{"formula": "gaseous MnMe(CO)2", "case": "name: dicarbonyl(methyl)manganese", "xc": "binary-encounter-Bethe (BEB) theory on Hartree-Fock orbitals with an ωB97M-V threshold", "remark": "not checked against measurements; Hartree-Fock's electronic state may differ from DFT's", "total electron-impact ionization cross section at 50 eV [Å²]": 10.3, "total electron-impact ionization cross section at 70 eV [Å²]": 11.2, "total electron-impact ionization cross section at 100 eV [Å²]": 11.3, "total electron-impact ionization cross section at 200 eV [Å²]": 9.61, "total electron-impact ionization cross section at 500 eV [Å²]": 6.01, "total electron-impact ionization cross section at 1000 eV [Å²]": 3.76}
{"formula": "gaseous RhCp(C2H4)2", "case": "name: (cyclopentadienyl)bis(ethylene)rhodium", "xc": "binary-encounter-Bethe (BEB) theory on Hartree-Fock orbitals with an ωB97M-V threshold", "remark": "not checked against measurements; Hartree-Fock's electronic state may differ from DFT's", "total electron-impact ionization cross section at 50 eV [Å²]": 25.2, "total electron-impact ionization cross section at 70 eV [Å²]": 26.7, "total electron-impact ionization cross section at 100 eV [Å²]": 26.1, "total electron-impact ionization cross section at 200 eV [Å²]": 20.9, "total electron-impact ionization cross section at 500 eV [Å²]": 12.3, "total electron-impact ionization cross section at 1000 eV [Å²]": 7.50}
{"formula": "gaseous Mo(PMe3)", "case": "name: (trimethylphosphine)molybdenum", "xc": "binary-encounter-Bethe (BEB) theory on Hartree-Fock orbitals with an ωB97M-V threshold", "remark": "not checked against measurements; Hartree-Fock's electronic state may differ from DFT's; a ground state's spin is unsure", "total electron-impact ionization cross section at 50 eV [Å²]": 18.6, "total electron-impact ionization cross section at 70 eV [Å²]": 18.9, "total electron-impact ionization cross section at 100 eV [Å²]": 17.9, "total electron-impact ionization cross section at 200 eV [Å²]": 13.8, "total electron-impact ionization cross section at 500 eV [Å²]": 7.90, "total electron-impact ionization cross section at 1000 eV [Å²]": 4.74}
{"formula": "gaseous Mo(EtCp)H2", "case": "name: (ethylcyclopentadienyl)dihydridomolybdenum", "xc": "binary-encounter-Bethe (BEB) theory on Hartree-Fock orbitals with an ωB97M-V threshold", "remark": "not checked against measurements; Hartree-Fock's electronic state may differ from DFT's", "total electron-impact ionization cross section at 50 eV [Å²]": 20.2, "total electron-impact ionization cross section at 70 eV [Å²]": 21.3, "total electron-impact ionization cross section at 100 eV [Å²]": 20.6, "total electron-impact ionization cross section at 200 eV [Å²]": 16.3, "total electron-impact ionization cross section at 500 eV [Å²]": 9.56, "total electron-impact ionization cross section at 1000 eV [Å²]": 5.79}
{"formula": "gaseous GeH2(thf)", "case": "name: dihydrido(tetrahydrofuran)germanium", "xc": "binary-encounter-Bethe (BEB) theory on Hartree-Fock orbitals with an ωB97M-V threshold", "remark": "not checked against measurements", "total electron-impact ionization cross section at 50 eV [Å²]": 15.1, "total electron-impact ionization cross section at 70 eV [Å²]": 15.7, "total electron-impact ionization cross section at 100 eV [Å²]": 15.1, "total electron-impact ionization cross section at 200 eV [Å²]": 11.8, "total electron-impact ionization cross section at 500 eV [Å²]": 6.89, "total electron-impact ionization cross section at 1000 eV [Å²]": 4.16}
{"formula": "gaseous Ni(dmap)2", "case": "name: bis(1-dimethylamino-2-propoxo)nickel", "xc": "binary-encounter-Bethe (BEB) theory on Hartree-Fock orbitals with an ωB97M-V threshold", "remark": "not checked against measurements; Hartree-Fock's electronic state may differ from DFT's", "total electron-impact ionization cross section at 50 eV [Å²]": 30.8, "total electron-impact ionization cross section at 70 eV [Å²]": 34.0, "total electron-impact ionization cross section at 100 eV [Å²]": 34.4, "total electron-impact ionization cross section at 200 eV [Å²]": 29.0, "total electron-impact ionization cross section at 500 eV [Å²]": 17.9, "total electron-impact ionization cross section at 1000 eV [Å²]": 11.1}
{"formula": "gaseous GeH2(iBu)", "case": "name: dihydrido(isobutyl)germanium", "xc": "binary-encounter-Bethe (BEB) theory on Hartree-Fock orbitals with an ωB97M-V threshold", "remark": "not checked against measurements", "total electron-impact ionization cross section at 50 eV [Å²]": 14.4, "total electron-impact ionization cross section at 70 eV [Å²]": 15.0, "total electron-impact ionization cross section at 100 eV [Å²]": 14.3, "total electron-impact ionization cross section at 200 eV [Å²]": 11.1, "total electron-impact ionization cross section at 500 eV [Å²]": 6.34, "total electron-impact ionization cross section at 1000 eV [Å²]": 3.80}
{"formula": "gaseous FeH(CO)3", "case": "name: tricarbonylhydridoiron", "xc": "binary-encounter-Bethe (BEB) theory on Hartree-Fock orbitals with an ωB97M-V threshold", "remark": "not checked against measurements; Hartree-Fock's electronic state may differ from DFT's", "total electron-impact ionization cross section at 50 eV [Å²]": 8.94, "total electron-impact ionization cross section at 70 eV [Å²]": 10.2, "total electron-impact ionization cross section at 100 eV [Å²]": 10.6, "total electron-impact ionization cross section at 200 eV [Å²]": 9.42, "total electron-impact ionization cross section at 500 eV [Å²]": 6.11, "total electron-impact ionization cross section at 1000 eV [Å²]": 3.87}
{"formula": "gaseous SiH2(NH2)", "case": "name: amidodihydridosilicon", "xc": "binary-encounter-Bethe (BEB) theory on Hartree-Fock orbitals with an ωB97M-V threshold", "remark": "not checked against measurements", "total electron-impact ionization cross section at 50 eV [Å²]": 6.65, "total electron-impact ionization cross section at 70 eV [Å²]": 6.81, "total electron-impact ionization cross section at 100 eV [Å²]": 6.44, "total electron-impact ionization cross section at 200 eV [Å²]": 4.91, "total electron-impact ionization cross section at 500 eV [Å²]": 2.80, "total electron-impact ionization cross section at 1000 eV [Å²]": 1.67}
{"formula": "gaseous YCl2", "case": "name: yttrium dichloride", "xc": "binary-encounter-Bethe (BEB) theory on Hartree-Fock orbitals with an ωB97M-V threshold", "remark": "not checked against measurements; Hartree-Fock's electronic state may differ from DFT's", "total electron-impact ionization cross section at 50 eV [Å²]": 10.9, "total electron-impact ionization cross section at 70 eV [Å²]": 11.0, "total electron-impact ionization cross section at 100 eV [Å²]": 10.4, "total electron-impact ionization cross section at 200 eV [Å²]": 7.92, "total electron-impact ionization cross section at 500 eV [Å²]": 4.51, "total electron-impact ionization cross section at 1000 eV [Å²]": 2.70}
{"formula": "gaseous Sb(OMe)2", "case": "name: dimethoxoantimony", "xc": "binary-encounter-Bethe (BEB) theory on Hartree-Fock orbitals with an ωB97M-V threshold", "remark": "not checked against measurements", "total electron-impact ionization cross section at 50 eV [Å²]": 11.7, "total electron-impact ionization cross section at 70 eV [Å²]": 12.5, "total electron-impact ionization cross section at 100 eV [Å²]": 12.3, "total electron-impact ionization cross section at 200 eV [Å²]": 9.87, "total electron-impact ionization cross section at 500 eV [Å²]": 5.86, "total electron-impact ionization cross section at 1000 eV [Å²]": 3.57}
{"formula": "gaseous TiH", "case": "name: titanium monohydride", "xc": "binary-encounter-Bethe (BEB) theory on Hartree-Fock orbitals with an ωB97M-V threshold", "remark": "not checked against measurements; Hartree-Fock's electronic state may differ from DFT's", "total electron-impact ionization cross section at 50 eV [Å²]": 5.52, "total electron-impact ionization cross section at 70 eV [Å²]": 5.33, "total electron-impact ionization cross section at 100 eV [Å²]": 4.88, "total electron-impact ionization cross section at 200 eV [Å²]": 3.68, "total electron-impact ionization cross section at 500 eV [Å²]": 2.13, "total electron-impact ionization cross section at 1000 eV [Å²]": 1.29}
{"formula": "gaseous InMe(NCO)", "case": "name: (isocyanato)(methyl)indium", "xc": "binary-encounter-Bethe (BEB) theory on Hartree-Fock orbitals with an ωB97M-V threshold", "remark": "not checked against measurements", "total electron-impact ionization cross section at 50 eV [Å²]": 10.0, "total electron-impact ionization cross section at 70 eV [Å²]": 10.9, "total electron-impact ionization cross section at 100 eV [Å²]": 10.9, "total electron-impact ionization cross section at 200 eV [Å²]": 9.10, "total electron-impact ionization cross section at 500 eV [Å²]": 5.63, "total electron-impact ionization cross section at 1000 eV [Å²]": 3.50}
{"formula": "gaseous Zr(MeCp)Me(OMe)", "case": "name: methoxo(methyl)(methylcyclopentadienyl)zirconium", "xc": "binary-encounter-Bethe (BEB) theory on Hartree-Fock orbitals with an ωB97M-V threshold", "remark": "not checked against measurements; Hartree-Fock's electronic state may differ from DFT's", "total electron-impact ionization cross section at 50 eV [Å²]": 24.2, "total electron-impact ionization cross section at 70 eV [Å²]": 25.6, "total electron-impact ionization cross section at 100 eV [Å²]": 24.9, "total electron-impact ionization cross section at 200 eV [Å²]": 19.8, "total electron-impact ionization cross section at 500 eV [Å²]": 11.6, "total electron-impact ionization cross section at 1000 eV [Å²]": 7.03}
{"formula": "gaseous MoCpH(CO)3", "case": "name: tricarbonyl(cyclopentadienyl)hydridomolybdenum", "xc": "binary-encounter-Bethe (BEB) theory on Hartree-Fock orbitals with an ωB97M-V threshold", "remark": "not checked against measurements; Hartree-Fock's electronic state may differ from DFT's", "total electron-impact ionization cross section at 50 eV [Å²]": 21.0, "total electron-impact ionization cross section at 70 eV [Å²]": 22.9, "total electron-impact ionization cross section at 100 eV [Å²]": 22.8, "total electron-impact ionization cross section at 200 eV [Å²]": 18.7, "total electron-impact ionization cross section at 500 eV [Å²]": 11.3, "total electron-impact ionization cross section at 1000 eV [Å²]": 6.96}
{"formula": "gaseous GaMe(AsH3)", "case": "name: (arsine)(methyl)gallium", "xc": "binary-encounter-Bethe (BEB) theory on Hartree-Fock orbitals with an ωB97M-V threshold", "remark": "not checked against measurements", "total electron-impact ionization cross section at 50 eV [Å²]": 11.8, "total electron-impact ionization cross section at 70 eV [Å²]": 12.0, "total electron-impact ionization cross section at 100 eV [Å²]": 11.2, "total electron-impact ionization cross section at 200 eV [Å²]": 8.56, "total electron-impact ionization cross section at 500 eV [Å²]": 5.01, "total electron-impact ionization cross section at 1000 eV [Å²]": 3.07}
{"formula": "gaseous SnHMe2", "case": "name: hydridodimethyltin", "xc": "binary-encounter-Bethe (BEB) theory on Hartree-Fock orbitals with an ωB97M-V threshold", "remark": "not checked against measurements", "total electron-impact ionization cross section at 50 eV [Å²]": 10.6, "total electron-impact ionization cross section at 70 eV [Å²]": 10.7, "total electron-impact ionization cross section at 100 eV [Å²]": 10.0, "total electron-impact ionization cross section at 200 eV [Å²]": 7.56, "total electron-impact ionization cross section at 500 eV [Å²]": 4.25, "total electron-impact ionization cross section at 1000 eV [Å²]": 2.53}
{"formula": "gaseous InH(NMe2)", "case": "name: (dimethylamido)hydridoindium", "xc": "binary-encounter-Bethe (BEB) theory on Hartree-Fock orbitals with an ωB97M-V threshold", "remark": "not checked against measurements", "total electron-impact ionization cross section at 50 eV [Å²]": 11.8, "total electron-impact ionization cross section at 70 eV [Å²]": 12.5, "total electron-impact ionization cross section at 100 eV [Å²]": 12.2, "total electron-impact ionization cross section at 200 eV [Å²]": 9.80, "total electron-impact ionization cross section at 500 eV [Å²]": 5.89, "total electron-impact ionization cross section at 1000 eV [Å²]": 3.62}
{"formula": "gaseous LaBr", "case": "name: lanthanum monobromide", "xc": "binary-encounter-Bethe (BEB) theory on Hartree-Fock orbitals with an ωB97M-V threshold", "remark": "not checked against measurements; its ionization threshold is unsure; Hartree-Fock's electronic state may differ from DFT's; a ground state's spin is unsure; spin-contaminated", "total electron-impact ionization cross section at 50 eV [Å²]": 12.5, "total electron-impact ionization cross section at 70 eV [Å²]": 11.9, "total electron-impact ionization cross section at 100 eV [Å²]": 10.7, "total electron-impact ionization cross section at 200 eV [Å²]": 7.66, "total electron-impact ionization cross section at 500 eV [Å²]": 4.17, "total electron-impact ionization cross section at 1000 eV [Å²]": 2.46}
{"formula": "gaseous InMe2(NMe2)", "case": "name: (dimethylamido)dimethylindium", "xc": "binary-encounter-Bethe (BEB) theory on Hartree-Fock orbitals with an ωB97M-V threshold", "remark": "not checked against measurements", "total electron-impact ionization cross section at 50 eV [Å²]": 17.2, "total electron-impact ionization cross section at 70 eV [Å²]": 18.3, "total electron-impact ionization cross section at 100 eV [Å²]": 17.9, "total electron-impact ionization cross section at 200 eV [Å²]": 14.3, "total electron-impact ionization cross section at 500 eV [Å²]": 8.54, "total electron-impact ionization cross section at 1000 eV [Å²]": 5.22}
{"formula": "gaseous Si(OMe)2(OiPr)", "case": "name: isopropoxodimethoxosilicon", "xc": "binary-encounter-Bethe (BEB) theory on Hartree-Fock orbitals with an ωB97M-V threshold", "remark": "not checked against measurements", "total electron-impact ionization cross section at 50 eV [Å²]": 18.3, "total electron-impact ionization cross section at 70 eV [Å²]": 20.0, "total electron-impact ionization cross section at 100 eV [Å²]": 19.9, "total electron-impact ionization cross section at 200 eV [Å²]": 16.3, "total electron-impact ionization cross section at 500 eV [Å²]": 9.78, "total electron-impact ionization cross section at 1000 eV [Å²]": 5.98}
{"formula": "gaseous BaMe2", "case": "name: dimethylbarium", "xc": "binary-encounter-Bethe (BEB) theory on Hartree-Fock orbitals with an ωB97M-V threshold", "remark": "not checked against measurements; too low, as an outer core shell is left out", "total electron-impact ionization cross section at 50 eV [Å²]": 13.2, "total electron-impact ionization cross section at 70 eV [Å²]": 12.9, "total electron-impact ionization cross section at 100 eV [Å²]": 11.8, "total electron-impact ionization cross section at 200 eV [Å²]": 8.62, "total electron-impact ionization cross section at 500 eV [Å²]": 4.75, "total electron-impact ionization cross section at 1000 eV [Å²]": 2.80}
{"formula": "gaseous SiH2(NEtMe)", "case": "name: (ethylmethylamido)dihydridosilicon", "xc": "binary-encounter-Bethe (BEB) theory on Hartree-Fock orbitals with an ωB97M-V threshold", "remark": "not checked against measurements", "total electron-impact ionization cross section at 50 eV [Å²]": 13.6, "total electron-impact ionization cross section at 70 eV [Å²]": 14.3, "total electron-impact ionization cross section at 100 eV [Å²]": 13.8, "total electron-impact ionization cross section at 200 eV [Å²]": 10.7, "total electron-impact ionization cross section at 500 eV [Å²]": 6.20, "total electron-impact ionization cross section at 1000 eV [Å²]": 3.74}
{"formula": "gaseous Zr(OH)2", "case": "name: dihydroxozirconium", "xc": "binary-encounter-Bethe (BEB) theory on Hartree-Fock orbitals with an ωB97M-V threshold", "remark": "not checked against measurements; its ionization threshold is unsure; Hartree-Fock's electronic state may differ from DFT's; a ground state's spin is unsure", "total electron-impact ionization cross section at 50 eV [Å²]": 8.36, "total electron-impact ionization cross section at 70 eV [Å²]": 8.76, "total electron-impact ionization cross section at 100 eV [Å²]": 8.57, "total electron-impact ionization cross section at 200 eV [Å²]": 6.95, "total electron-impact ionization cross section at 500 eV [Å²]": 4.19, "total electron-impact ionization cross section at 1000 eV [Å²]": 2.57}
{"formula": "gaseous InMe(NMe2)2", "case": "name: bis(dimethylamido)(methyl)indium", "xc": "binary-encounter-Bethe (BEB) theory on Hartree-Fock orbitals with an ωB97M-V threshold", "remark": "not checked against measurements", "total electron-impact ionization cross section at 50 eV [Å²]": 21.3, "total electron-impact ionization cross section at 70 eV [Å²]": 22.7, "total electron-impact ionization cross section at 100 eV [Å²]": 22.3, "total electron-impact ionization cross section at 200 eV [Å²]": 18.0, "total electron-impact ionization cross section at 500 eV [Å²]": 10.7, "total electron-impact ionization cross section at 1000 eV [Å²]": 6.55}
{"formula": "gaseous CoH(CO)3", "case": "name: tricarbonylhydridocobalt", "xc": "binary-encounter-Bethe (BEB) theory on Hartree-Fock orbitals with an ωB97M-V threshold", "remark": "not checked against measurements; its ionization threshold is unsure; Hartree-Fock's electronic state may differ from DFT's", "total electron-impact ionization cross section at 50 eV [Å²]": 9.58, "total electron-impact ionization cross section at 70 eV [Å²]": 10.9, "total electron-impact ionization cross section at 100 eV [Å²]": 11.4, "total electron-impact ionization cross section at 200 eV [Å²]": 10.2, "total electron-impact ionization cross section at 500 eV [Å²]": 6.69, "total electron-impact ionization cross section at 1000 eV [Å²]": 4.27}
{"formula": "gaseous RhCp(CO)(OH2)", "case": "name: aqua(carbonyl)(cyclopentadienyl)rhodium", "xc": "binary-encounter-Bethe (BEB) theory on Hartree-Fock orbitals with an ωB97M-V threshold", "remark": "not checked against measurements; Hartree-Fock's electronic state may differ from DFT's", "total electron-impact ionization cross section at 50 eV [Å²]": 20.2, "total electron-impact ionization cross section at 70 eV [Å²]": 21.7, "total electron-impact ionization cross section at 100 eV [Å²]": 21.5, "total electron-impact ionization cross section at 200 eV [Å²]": 17.5, "total electron-impact ionization cross section at 500 eV [Å²]": 10.6, "total electron-impact ionization cross section at 1000 eV [Å²]": 6.49}
{"formula": "gaseous Al(acac)", "case": "name: (acetylacetonato)aluminium", "xc": "binary-encounter-Bethe (BEB) theory on Hartree-Fock orbitals with an ωB97M-V threshold", "remark": "not checked against measurements", "total electron-impact ionization cross section at 50 eV [Å²]": 15.5, "total electron-impact ionization cross section at 70 eV [Å²]": 16.4, "total electron-impact ionization cross section at 100 eV [Å²]": 16.0, "total electron-impact ionization cross section at 200 eV [Å²]": 12.8, "total electron-impact ionization cross section at 500 eV [Å²]": 7.61, "total electron-impact ionization cross section at 1000 eV [Å²]": 4.63}
{"formula": "gaseous MoCp2(OH)2", "case": "name: bis(cyclopentadienyl)dihydroxomolybdenum", "xc": "binary-encounter-Bethe (BEB) theory on Hartree-Fock orbitals with an ωB97M-V threshold", "remark": "not checked against measurements; Hartree-Fock's electronic state may differ from DFT's", "total electron-impact ionization cross section at 50 eV [Å²]": 28.1, "total electron-impact ionization cross section at 70 eV [Å²]": 30.1, "total electron-impact ionization cross section at 100 eV [Å²]": 29.6, "total electron-impact ionization cross section at 200 eV [Å²]": 23.9, "total electron-impact ionization cross section at 500 eV [Å²]": 14.2, "total electron-impact ionization cross section at 1000 eV [Å²]": 8.68}
{"formula": "gaseous AlMe(OH2)", "case": "name: aqua(methyl)aluminium", "xc": "binary-encounter-Bethe (BEB) theory on Hartree-Fock orbitals with an ωB97M-V threshold", "remark": "not checked against measurements", "total electron-impact ionization cross section at 50 eV [Å²]": 9.72, "total electron-impact ionization cross section at 70 eV [Å²]": 9.69, "total electron-impact ionization cross section at 100 eV [Å²]": 9.03, "total electron-impact ionization cross section at 200 eV [Å²]": 6.80, "total electron-impact ionization cross section at 500 eV [Å²]": 3.87, "total electron-impact ionization cross section at 1000 eV [Å²]": 2.32}
{"formula": "gaseous TeEt2", "case": "name: diethyltellurium", "xc": "binary-encounter-Bethe (BEB) theory on Hartree-Fock orbitals with an ωB97M-V threshold", "remark": "not checked against measurements", "total electron-impact ionization cross section at 50 eV [Å²]": 16.2, "total electron-impact ionization cross section at 70 eV [Å²]": 16.6, "total electron-impact ionization cross section at 100 eV [Å²]": 15.7, "total electron-impact ionization cross section at 200 eV [Å²]": 11.9, "total electron-impact ionization cross section at 500 eV [Å²]": 6.78, "total electron-impact ionization cross section at 1000 eV [Å²]": 4.06}
{"formula": "gaseous TiMe3", "case": "name: trimethyltitanium", "xc": "binary-encounter-Bethe (BEB) theory on Hartree-Fock orbitals with an ωB97M-V threshold", "remark": "not checked against measurements; Hartree-Fock's electronic state may differ from DFT's", "total electron-impact ionization cross section at 50 eV [Å²]": 12.8, "total electron-impact ionization cross section at 70 eV [Å²]": 13.4, "total electron-impact ionization cross section at 100 eV [Å²]": 13.0, "total electron-impact ionization cross section at 200 eV [Å²]": 10.2, "total electron-impact ionization cross section at 500 eV [Å²]": 5.96, "total electron-impact ionization cross section at 1000 eV [Å²]": 3.61}